First-principles data

## Sb2Te3 (R-3m), +4.5% uniaxial strain along [11-20]
PBE+D3(BJ) results
total energy per atom referenced to zero strain: 9.465 meV per atom
uniaxial stress (+ tensile, − compressive): 2.131 GPa

## rock-salt AgCl (Fm-3m, no. 225), -1.5% (110) biaxial strain
GFN1-xTB (tight binding) results
total energy per atom referenced to zero strain: 1.513 meV per atom
mean in-plane stress σ_∥ (positive = tensile): -0.759 GPa

## cubic BaZrO3, uniaxially strained by +2.4% along [001]
MACE-MPA-0 (machine-learned potential) results
total energy per atom referenced to zero strain: 6.322 meV per atom
uniaxial stress (+ tensile, − compressive): 5.297 GPa

## zinc-blende InAs (F-43m), +2% biaxial strain in the (001) plane, other dimensions held
GGA-PBE results
total energy per atom referenced to zero strain: 6.740 meV per atom
mean in-plane stress σ_∥ (positive = tensile): 2.001 GPa

## ordered Sn0.5Ge0.5O2, nanosheet, -1.6% uniaxial strain along the shortest lattice vector
rigid-ion Morse (force field) results
total energy per atom referenced to zero strain: 3.291 meV per atom
uniaxial stress as force per unit width (positive for tension): -2.420 N/m

## tetragonal BaSr2Ti3O9 (P4/mmm, no. 123), +3% [110] uniaxial strain, lateral dimensions fixed
PET-OMat-S (machine-learned potential) results
total energy per atom referenced to zero strain: 10.26 meV per atom
uniaxial stress (+ tensile, − compressive): 8.512 GPa

## rhombohedral ordered Ga0.5Al0.5P (R3m, no. 160), +3% equibiaxial strain in (11-20), other strain components zero
GFN1-xTB (tight binding) results
total energy per atom referenced to zero strain: 19.11 meV per atom
mean in-plane stress σ_∥ (positive = tensile): 4.336 GPa

## Si5C3 (Cm), -2.4% biaxial strain in the (001) plane, other dimensions held
Tersoff (force field) results
total energy per atom referenced to zero strain: 20.34 meV per atom
mean in-plane stress σ_∥ (positive = tensile): -11.94 GPa

## GaTe, nanosheet, uniaxial strain ε_yy = +2%, y in-plane and ⊥ shortest lattice vector
MACE-MPA-0+D3(BJ) (machine-learned potential) results
total energy per atom referenced to zero strain: 1.589 meV per atom
uniaxial stress as force per unit width (positive for tension): 0.631 N/m

## 4H-SiC, +1% (11-20) biaxial strain
EDIP (force field) results
total energy per atom referenced to zero strain: 3.153 meV per atom
mean in-plane stress σ_∥ (positive = tensile): 4.815 GPa

## orthorhombic MnFeCo2Ni4 (Pmm2, no. 25), uniaxially strained by -1% along [100]
MEAM (force field) results
total energy per atom referenced to zero strain: 0.491 meV per atom
uniaxial stress (+ tensile, − compressive): -1.389 GPa

## trigonal ordered Mg0.5Zn0.5O (P3m1, no. 156), uniaxially strained by +3.6% along [0001]
GGA-PBE results
total energy per atom referenced to zero strain: 6.201 meV per atom
uniaxial stress (+ tensile, − compressive): 4.913 GPa

## HfCoNiSi2 (I-4m2), +2.4% biaxial strain in the (001) plane
PET-OMat-S (machine-learned potential) results
total energy per atom referenced to zero strain: 9.298 meV per atom
mean in-plane stress σ_∥ (positive = tensile): 4.270 GPa

## tetragonal ordered Ga0.5Al0.5N (P4/mmm, no. 123), -0.8% (001) biaxial strain
SCAN results
total energy per atom referenced to zero strain: 1.586 meV per atom
mean in-plane stress σ_∥ (positive = tensile): -4.095 GPa

## monoclinic In6Ga2Te3Se5 (Pm, no. 6), -2% (001) biaxial strain
r2SCAN+D3(BJ) results
total energy per atom referenced to zero strain: 6.716 meV per atom
mean in-plane stress σ_∥ (positive = tensile): -1.745 GPa

## SnSb2O6 (R3), +0.5% uniaxial strain along [11-20]
MACE-MPA-0+D3(BJ) (machine-learned potential) results
total energy per atom referenced to zero strain: -0.017 meV per atom
uniaxial stress (+ tensile, − compressive): -0.070 GPa

## hcp Ag (P63/mmc), -1.5% biaxial strain in the (0001) plane
EAM (force field) results
total energy per atom referenced to zero strain: 5.047 meV per atom
mean in-plane stress σ_∥ (positive = tensile): -3.281 GPa

## orthorhombic ordered NbAs0.5P0.5 (Imm2, no. 44), +2% (100) biaxial strain
MACE-MPA-0 (machine-learned potential) results
total energy per atom referenced to zero strain: 12.98 meV per atom
mean in-plane stress σ_∥ (positive = tensile): 5.999 GPa

## PbHgSe2, sheet, +1.5% biaxial strain in its plane
PET-MAD-S 1.6 (machine-learned potential) results
total energy per atom referenced to zero strain: 3.418 meV per atom
average in-plane stress σ_2D (+ tensile, − compressive): 0.879 N/m

## tetragonal Pb2FeNbO6 (P4/mmm, no. 123), -0.8% (001) biaxial strain
GGA-PBEsol results
remark: doubtful
total energy per atom referenced to zero strain: 1.552 meV per atom
mean in-plane stress σ_∥ (positive = tensile): -2.348 GPa

## beta-Si3N4 (P6_3/m, no. 176), +2% (10-10) biaxial strain
GGA-PBE results
remark: doubtful
total energy per atom referenced to zero strain: 11.83 meV per atom

## W2Mo3N5 (P-6m2), +2.4% uniaxial strain along [0001]
r2SCAN+rVV10 results
remark: doubtful: it includes the strain energy of another functional's geometry
total energy per atom referenced to zero strain: 15.20 meV per atom

## rhombohedral ordered Sc0.5In0.5N (R-3m, no. 166), uniaxially strained by +1.5% along [0001]
GGA-PBE results
total energy per atom referenced to zero strain: 2.575 meV per atom
uniaxial stress (+ tensile, − compressive): 4.585 GPa

## orthorhombic TaW2 (Fmmm, no. 69), uniaxially strained by +2.4% along [001]
EAM (force field) results
total energy per atom referenced to zero strain: 9.440 meV per atom
uniaxial stress (+ tensile, − compressive): 7.701 GPa

## HfZrTiN3 (P3m1), -2.4% biaxial strain in the (0001) plane
PET-MAD-S 1.6 (machine-learned potential) results
total energy per atom referenced to zero strain: 15.28 meV per atom
mean in-plane stress σ_∥ (positive = tensile): -9.335 GPa

## orthorhombic Zr3S4 (Cmmm, no. 65), -1.5% (100) biaxial strain
GGA-PBE results
remark: doubtful
total energy per atom referenced to zero strain: 4.682 meV per atom

## rock-salt ScN (Fm-3m), +3.6% biaxial strain in the (001) plane
GGA-PBE results
total energy per atom referenced to zero strain: 34.41 meV per atom
mean in-plane stress σ_∥ (positive = tensile): 12.67 GPa

## In2GaP3 (Imm2), -2.4% uniaxial strain along [001], other dimensions held
GGA-PBEsol results
total energy per atom referenced to zero strain: 4.708 meV per atom
uniaxial stress (+ tensile, − compressive): -2.618 GPa

## rhombohedral SnSi5C6 (R3, no. 146), +0.8% (0001) biaxial strain
MACE-MPA-0 (machine-learned potential) results
total energy per atom referenced to zero strain: 2.196 meV per atom
mean in-plane stress σ_∥ (positive = tensile): 3.754 GPa

## NaCl-type InTe, -3.6% (001) biaxial strain
PET-OMat-S (machine-learned potential) results
total energy per atom referenced to zero strain: 23.78 meV per atom
mean in-plane stress σ_∥ (positive = tensile): -3.779 GPa

## orthorhombic Nb3VCN3 (Pmm2, no. 25), +2% [010] uniaxial strain, lateral dimensions fixed
PET-OMAD-S (machine-learned potential) results
total energy per atom referenced to zero strain: 7.039 meV per atom
uniaxial stress (+ tensile, − compressive): 10.61 GPa

## cubic SrTiO3, -3% (111) biaxial strain
PET-OMAD-S (machine-learned potential) results
total energy per atom referenced to zero strain: 25.05 meV per atom
mean in-plane stress σ_∥ (positive = tensile): -11.85 GPa